Calculated properties

r²SCAN gives HgAlSiO4(OH) [Pnma] a bulk modulus B$_0$ of 138 GPa.